Simulation summary

Within PW6B95-D3(BJ)//ωB97X-D3(BJ) (ωB97X-V for some structures), the gas-phase protolysis Ni(tmeda)Cl2 + HCOOH → Ni(tmeda)(HCOO)Cl + HCl (tmeda: tetramethylethylenediamine) (remark: the same calculation in ωB97M-V missed its lab check on transition metals' reaction enthalpies) is found to have a reaction enthalpy ΔHr (298 K) of 20.0 kJ/mol.

the gas-phase reaction AlHI2 → AlHI + I was studied in PBE0-D3(BJ) (remark: not checked against measurements), where its heat of reaction, ΔH, at 298 K equals 328.9 kJ/mol and its reaction entropy at 298 K and 1 bar equals 133 J/(mol K).

the gas-phase reaction Al(C2H5)2(hfac) → Al(C2H5)(hfac) + C2H5 (hfac: hexafluoroacetylacetonate) was studied in RPBE//PBE0-D3(BJ) (remark: not checked against measurements), where its heat of reaction, ΔH, at 298 K equals 196.8 kJ/mol.

Within r2SCAN-D4//ωB97X-D3(BJ), the homogeneous gas reaction WO2Cl2 + CH3 → WO2Cl + CH3Cl (abstraction route) (remark: the same calculation in ωB97M-V missed its lab check on transition metals' reaction enthalpies; strong spin-orbit coupling is left out) is found to have a reaction enthalpy ΔHr (298 K) of 118.7 kJ/mol.

the gas-phase reaction Ag(NEt2) → Ag(NHEt) + C2H4 was studied in PBE0-D3(BJ) (remark: not checked against measurements), where its ΔrH(298 K) equals 97.5 kJ/mol and its reaction entropy at 298 K and 1 bar equals 168 J/(mol K).

Within CCSD(T)//ωB97X-D3(BJ), the gas-phase silylation ZrCl4 + Si2H6 → Zr(SiH3)Cl3 + SiH3Cl (remark: not checked against measurements) is found to have a reaction enthalpy ΔHr (298 K) of 111.3 kJ/mol.

the gas-phase reaction Sn(NEtMe)4 + H2O → Sn(NEtMe)3(OH) + HNEtMe was studied in r2SCAN-D4//PBE0-D3(BJ) (remark: not checked against measurements), where its ΔrH(298 K) equals -38.0 kJ/mol.

Within ωB97M-V//PBE0-D3(BJ), the gas-phase reaction HCOOH → COOH + H (remark: not checked against measurements) is found to have a heat of reaction, ΔH, at 298 K of 410.9 kJ/mol.

the gas-phase reaction SiH2(NEt2)2 → SiH2(NHEt)(NEt2) + C2H4 was studied in CCSD(T)//PBE0-D3(BJ) (remark: not checked against measurements), where its ΔrH(298 K) equals 70.6 kJ/mol.

the gas-phase reaction MoHI2 → MoI + HI was studied in r2SCAN-D4//PBE0-D3(BJ) (remark: not checked against measurements), where its ΔrH(298 K) equals 200.4 kJ/mol.

Within CCSD(T)//ωB97X-D3(BJ), the reaction TaCl5(g) + Si2Cl6(g) → Ta(SiCl3)Cl4(g) + SiCl4(g) (remark: not checked against measurements) is found to have a reaction enthalpy ΔHr (298 K) of 28.6 kJ/mol.

Within PBE0-D3(BJ), the gas-phase reaction Si(NMe2)3(OiPr) → Si(NMe2)3(OH) + propene (remark: not checked against measurements) is found to have a ΔrH(298 K) of 73.5 kJ/mol and a reaction entropy at 298 K and 1 bar of 194 J/(mol K).

Within CCSD(T)//PBE0-D3(BJ), the gas-phase reaction AlH(CH3)F → Al(CH3) + HF (remark: not checked against measurements) is found to have a heat of reaction, ΔH, at 298 K of 293.7 kJ/mol.

the gas-phase reaction Sc(N(CH3)2)3 → Sc(N(CH3)2)2(CH3N) + CH3 was studied in r2SCAN-D4//PBE0-D3(BJ) (remark: not checked against measurements), where its heat of reaction, ΔH, at 298 K equals 300.9 kJ/mol.

Within ωB97M-V//PBE0-D3(BJ), the gas-phase reaction PF3 → PF2 + F is found to have a heat of reaction, ΔH, at 298 K of 549.6 kJ/mol.

Within ωB97M-V//ωB97X-D3(BJ), the insertion GaF3(g) + SiCl2(g) → Ga(SiCl2F)F2(g) is found to have a reaction enthalpy ΔHr (298 K) of -224.1 kJ/mol, a ΔG_rxn (100 °C, 1 bar) of -170.0 kJ/mol, a ΔG_rxn (200 °C, 1 bar) of -154.6 kJ/mol, a ΔG_rxn (300 °C, 1 bar) of -139.1 kJ/mol and a ΔG_rxn (400 °C, 1 bar) of -123.7 kJ/mol.

Within PBE0-D3(BJ)//ωB97X-D3(BJ), the gas-phase abstraction Ir(MeCp)(chd) + NH2 → Ir(cyclo[C(CH2)CHCHCHCH])(chd) + NH3 (chd: 1,3-cyclohexadiene) (remark: the same calculation in ωB97M-V missed its lab check on transition metals' reaction enthalpies) is found to have a reaction enthalpy ΔHr (298 K) of -63.2 kJ/mol.

the gas-phase ligand exchange via proton transfer MoCl5 + (CH3)3CNH2 → Mo((CH3)3CNH)Cl4 + HCl was studied in ωB97M-V//ωB97X-D3(BJ) (remark: this method missed its lab check on transition metals' reaction enthalpies), where its reaction enthalpy ΔHr (298 K) equals -38.7 kJ/mol, its ΔG_rxn (100 °C, 1 bar) equals -25.3 kJ/mol, its ΔG_rxn (200 °C, 1 bar) equals -21.3 kJ/mol, its ΔG_rxn (300 °C, 1 bar) equals -17.5 kJ/mol and its ΔG_rxn (400 °C, 1 bar) equals -13.7 kJ/mol.

Within rev-vdW-DF2//PBE0-D3(BJ), the gas-phase reaction CH3Cl → CH3 + Cl is found to have a heat of reaction, ΔH, at 298 K of 356.5 kJ/mol.

the gas-phase reaction VO(OiPr)3 + NH3 → VO(NH2)(OiPr)2 + iPrOH was studied in ωB97M-V//PBE0-D3(BJ) (remark: not checked against measurements), where its ΔrH(298 K) equals 56.3 kJ/mol, its reaction Gibbs free energy at 298 K and 1 bar equals 40 kJ/mol, its reaction Gibbs free energy at 500 K and 1 bar equals 27 kJ/mol and its reaction Gibbs free energy at 700 K and 1 bar equals 14 kJ/mol.

the gas-phase silylation Mo(CH2CHCH2)Cp(CO)2 + SiH4 → Mo(SiH3)Cp(CO)2 + CH3CHCH2 was studied in PBE0-D3(BJ)//ωB97X-D3(BJ) (remark: not checked against measurements), where its reaction enthalpy ΔHr (298 K) equals 39.3 kJ/mol.

the gas-phase reaction Al(CH3)ClI → AlCl + CH3I was studied in ωB97M(2)//PBE0-D3(BJ) (remark: not checked against measurements), where its heat of reaction, ΔH, at 298 K equals 253.8 kJ/mol.

the gas-phase reaction CoCp(CO) + Si(OH)(OSiH3)3 → CoH(OSi(OSiH3)3)Cp(CO) (second reactant: a molecular model of a lone silanol; surface modeled: silica) was studied in PW6B95-D3(BJ)//ωB97X-D3(BJ) (remark: not checked against measurements), where its reaction enthalpy ΔHr (298 K) equals 14.9 kJ/mol.

the gas-phase reaction BiH2(NHtBu) → BiH + tBuNH2 was studied in r2SCAN-D4//PBE0-D3(BJ) (remark: not checked against measurements; spin-orbit coupling is treated only roughly), where its ΔrH(298 K) equals -25.6 kJ/mol.